a-Al2O3 with an OH site density of 7.2 sites/nm², trimethylaluminium adsorbed on a full inhibitor layer of aniline (bound by aniline + OH* → C6H6N* + H2O; 4.5 per nm²), 1.11 nm² supercell, gas pressure 10 Pa by transition-state theory on rev-vdW-DF2//r2SCAN+rVV10 (remark: not checked against measurements; one patch of a glass that a learned potential made; the slab has a lower form; with estimated vibrations) => log10(θ) at adsorption-desorption equilibrium for the intact molecule, 250 °C, reactions ignored -13.4
H/Si(001)-(2×1) with one subsurface Ge atom under the active site, reaction GeH4(g) + H* → GeH3* + H2(g) (exchange with a surface group; the molecule's Ge atom gives one of its own H atoms to the leaving group, and takes the surface's) at a surface Si atom, 2.36 nm² slab cell by r2SCAN+rVV10 (remark: not checked against measurements; a lower path may exist) => surface reaction barrier from the adsorbed reactant, E_act 2.08 eV, E_TS − E(separated reactants) 1.89 eV, reverse activation barrier measured from the adsorbed final state 2.22 eV, overall energy barrier including desorption (largest rise from any state to a later one) 2.08 eV
hydroxylated (-111) surface of monoclinic HfO2 with 2.3 terminal and 2.3 bridging OH groups per nm², surface O atom (bonded to Hf, and to Hf of the adsorbate; level with the adsorbate-free surface's top heavy atom) beside the adsorbed product of the step O-H* + O-HfI3* → (O)2HfI2* + HI (earlier: HfI4 binds at O-H and loses I as HI), surface coverage 0.76 nm⁻² by PBEsol ΔSCF on r2SCAN+rVV10 geometries (remark: its lab check passed, but had no case like this; the product may have lower forms) => oxygen 1s ionisation energy referred to the adsorbate-free surface's vacuum level after calibration against a single measured line 534.73 eV, O 1s relative binding energy (substrate line set to zero) -0.62 eV
a-InGaZnO (In:Ga:Zn = 10:1:1), O atom (bonded to 3 In and 1 Ga at 1.84 to 2.28 Å), defect-free quenched configuration #2 by HSE06 on r2SCAN geometries (remark: such values missed their lab check; a learned potential made the glass) => C_Q (e²qQ/h) of ¹⁷O 2.11 MHz
gaseous RhMeCl2, name: dichloro(methyl)rhodium by r2SCAN-D4//ωB97X-D3(BJ) (remark: a ground state's spin is unsure) => ΔE_elec(singlet − triplet) 0.26 eV
interstitial O in amorphous InGaZnO4, at a site where it rests at charge 0 as a peroxide ion, with O bonded to In at 2.24 Å, In at 2.25 Å, In at 2.30 Å, and O bonded to Ga at 2.09 Å, Ga at 2.32 Å by DFT (r2SCAN) (remark: a learned potential made the glass; not checked against measurements, and a related check on crystals missed; one site in one model) => (0/-2) transition level above the valence band 0.44 eV
unsupported 6-cation-layer (101) slab cleaved from ferroelectric o-ZrO2 (Pca21), polar along c, F⁻ addition (positive face) paired with O-to-F exchange (negative face), 1 of each per cell, in-plane area 37 Å² by LDA on r2SCAN+rVV10 geometries (remark: not checked against measurements) => surface formation energy (mean of both faces, relative to the crystal and free HF and H2O at 0 K) 1.16 J/m^2, E_form referenced to monoclinic P21/c bulk and free molecular HF and H2O at 0 K 486.5 meV per cation, parent bulk phase energy with the monoclinic (P21/c) bulk set to zero 40.1 meV per cation, E(modified film + released H2O) − E(bare film + consumed HF), per pair of charges added to the faces -3.534 eV, vacuum-level shift on going from the negatively to the positively polarised face -0.73 eV
amorphous indium gallium oxide with an atomic In:Ga ratio of 1:5, O atom (bonded to 1 In and 2 Ga; 3.17 Å from the defect) at an O vacancy (charge 0; the missing O was bonded to 3 Ga; nearest metals Ga at 1.5 Å, Ga at 1.8 Å, Ga at 2.1 Å, Ga at 3.2 Å and Ga at 3.5 Å) by LAK on r2SCAN geometries (remark: such values missed their lab check; a learned potential made the glass) => C_Q (e²qQ/h) of ¹⁷O 4.65 MHz
the reaction CH3C(C)C(CC)CHCHCC* → CH3C(C)C(C)CHCHCC* + C* on Ru(0001) by rev-vdW-DF2 => transition-state C–C bond length for the bond being broken 1.97 angstrom, modulus of the imaginary harmonic frequency of the transition structure on a rigid slab 378 cm-1, net Bader charge on the adsorbate in the activated complex -1.70 e, zero-point energy correction to the forward activation energy 0.00 eV
[Si(C4H4O6)(OH)3]− in water, trigonal bipyramidal, singlet, ligand bound by 1 alcohol O and 1 carboxyl O, protonated at alcohol O and carboxyl O; ligand, in any protonation state: L-tartrate by ωB97M-V/SMD//B3LYP-D4 with no outer waters => IAO partial charge of Si 1.87 e, intrinsic atomic orbital charge on the L-tartrate ligand -1.27 e, IAO charge per coordinated OH group (avg.) -0.53 e, highest IAO charge on any H atom 0.427 e
wurtzite gallium nitride, substitutional Li impurity at the Ga site, charge -1, spin 1/2, about C3v symmetry, nucleus: Ga with 4 N at 1.93 to 1.96 Å, 1.94 Å from the atom with the most spin, mean of 3 alike by PBEsol on HSE06 geometries => C_Q(⁶⁹Ga) 13.8 MHz, Voronoi atomic spin population ρ -0.002 electrons
C substituting for N in an isolated β-ZrNCl monolayer by hybrid DFT (HSE06) (remark: a further charge may be stable) => highest thermodynamically stable charge state 2 e, lowest accessible stable charge state q -1 e
PF3 on Ir(111) with 5.6 preadsorbed CO per nm², simulation cell of 1.61 nm² in the surface plane by optB88-vdW//rev-vdW-DF2 (remark: the same calculation in rev-vdW-DF2 missed its lab check on clean surfaces) => energy of adsorption (negative = exothermic) -1.87 eV
Ni2Zn3Ge (Fd-3m), cell and coordinates from the r²SCAN meta-GGA by r2SCAN + Boltzmann transport with a constant mean free path (remark: not checked against measurements) => [ρ(B) − ρ(0)]/ρ(0) (orbital, B ⊥ J, mean of three axes, Bλ = 100 T nm) 3.8 %, [ρ(B) − ρ(0)]/ρ(0) (orbital, B ⊥ J, mean of three axes, Bλ = 1000 T nm) 57 %, ordinary (orbital) longitudinal magnetoresistance averaged over three axes at a field–mean-free-path product of 100 T nm 2.4 %, ordinary (orbital) longitudinal magnetoresistance averaged over three axes at a field–mean-free-path product of 1000 T nm 37 %
alpha-aluminum fluoride (R-3c), substitutional Si impurity at the Al site by hybrid DFT (HSE06) (remark: the host's gap may be too narrow; this method missed its lab check) => (+1/-1) transition level above the valence band 8.76 eV, (+1/-1) transition level below the conduction band 1.77 eV
a-SiO2 with an OH site density of 4.1 sites/nm², reaction O-[C5H13O2Si]* + MoOCl4 → O-MoCl4(O[C5H13O2Si])* at a full inhibitor layer of trimethoxy(propyl)silane (bound by Si(nPr)(OMe)3 + H* → SiC5H13O2* + CH4O; 2.8 per nm²), less one molecule per cell,, 1.45 nm² supercell, gas pressure 10 Pa by transition-state theory on HSE06-D3(BJ)//r2SCAN+rVV10 (remark: not checked against measurements; an unconfirmed saddle; one patch of a glass that a learned potential made; the slab has a lower form; with estimated vibrations) => log10 of the rate constant from the adsorbed state in s⁻¹ at 400 °C -8.6